According to r2SCAN+D3(BJ), the (10-10) surface plane of rhombohedral AuRb2Cl (No. 166) (5.4 Å slab) has an E_vac − E_CBM of 1.56 eV.

According to HISS, the (11-20) surface plane of trigonal GaRbSbH (No. 156) (8.7 Å slab) has an E_vac − E_CBM of 2.42 eV.

At the PBEsol level, the (11-20) surface plane of trigonal Rb2HfF6 (rubidium hexafluorohafnate(IV)) (No. 164) (9.1 Å slab) shows an E_vac − E_CBM of 2.02 eV.

According to LDA, the (110) surface plane of orthorhombic CuSbTe (No. 62) (8.2 Å slab) has an E_vac − E_CBM of 4.46 eV.

At the r2SCAN+D3(BJ) level, a freestanding sheet of monoclinic Hg4TeSO8 (No. 3) (2-layer) (remark: doubtful) shows an E_vac − E_CBM of 6.25 eV.

According to PBEsol, the (101) surface of Rb2TeO2F4 (I4/m) (15.3 Å film) has an E_vac − E_CBM of 3.13 eV.

According to r²SCAN, the (010) surface plane of laurionite-type SrHOI (10.5 Å slab) has an E_vac − E_CBM of 1.39 eV.

According to HSE06, a sheet of Pt3TeS4Se (remark: doubtful) has an E_vac − E_CBM of 3.76 eV.